Simulation summary

Q: What does r²SCAN give for LiTaNb2O8 (space group P-1)?
A: The mean distance from Ta to its 5 nearest neighbours is 1.964 Å.